* tetragonal ZnK2H2Br2 [P4/mmm]: r2SCAN+D3(BJ) energy of formation -0.93 eV per atom
* cubic TaGe (tantalum germanide) [F-43m]: revPBE density of states within about 0.2 eV of the Fermi level 0.835 states/eV per atom, mean Fermi velocity 3.718 10⁵ m/s
* orthorhombic In2GaP3 (indium gallium phosphide) [Imm2], +1.6% uniaxial strain along [010], other dimensions held: PBE mean electron mass 0.07 electron masses
* monoclinic ordered In0.375Al0.625P [Cm]: PET-OMat-S (machine-learned potential) volume 22.8 Å³ per atom
* hexagonal ordered W0.5Mo0.5S2 [P-6m2]: PBE+D3(BJ) density 6.509 g/cm³, mean distance to the nearest neighbour 2.403 Å, lattice constant a 3.151 Å, lattice constant c 12.10 Å, mean distance from the Mo site to its 6 nearest neighbours 2.399 Å
* rhombohedral ordered Ta0.5Nb0.5Co2 [R-3m], +4.5% biaxial strain in the (0001) plane: r2SCAN density of states within about 0.4 eV of the Fermi level 1.115 states/eV per atom, spin polarisation near the Fermi level -6.12 %, largest spin moment on one atom 1.612 μB
* rhombohedral ordered Mg0.5Zn0.5S0.5Se0.5 [R3m], on the lattice of CdZnSSe: HSE06@PBE theoretical band gap 2.79 eV
* rhombohedral LiAgNb2O6 (lithium silver niobium oxide) [R3]: HSE06@PBE theoretical band gap 4.54 eV
* rhombohedral SnZnTe2 (tin zinc telluride) [R-3m]: PET-OMAD-S (machine-learned potential) bulk modulus 50 GPa
* FeCoNi2 [Pmm2], -3% biaxial strain in the (001) plane, other dimensions held: PBE net moment 1.32 μB per atom
* tetragonal Sr2HfPbO6 (strontium hafnium lead oxide) [P4/mmm], at 6 GPa: LDA volume 13.7 Å³ per atom
* rhombohedral SnSeTe [R3m], on the lattice of MoSeTe: LDA density of states within about 0.2 eV of the Fermi level 0.570 states/eV per atom, mean Fermi velocity 8.463 10⁵ m/s
* monoclinic NaSb (sodium antimonide) [P21/c], -2.4% biaxial strain in the (100) plane, other dimensions held: PET-MAD-S 1.6+D3(BJ) (machine-learned potential) energy relative to the unstrained cell 6.672 meV/atom, mean in-plane stress, positive in tension -1.688 GPa
* orthorhombic Fe-Pt-Ni compound Fe2PtNi [Cmmm], +1.5% biaxial strain in the (010) plane: EAM (force field) energy relative to the unstrained cell 1.507 meV/atom, mean in-plane stress, positive in tension 1.130 GPa
* tetragonal RuCoSi2 (ruthenium cobalt silicide) [P4/mmm]: PBE lattice constant a 2.903 Å, lattice constant c 5.570 Å, density 7.647 g/cm³, mean distance to the nearest neighbour 2.456 Å
* tetragonal ordered CdTe0.5Se0.5 [P4mm]: rev-vdW-DF2 density of states within about 0.4 eV of the Fermi level 0.198 states/eV per atom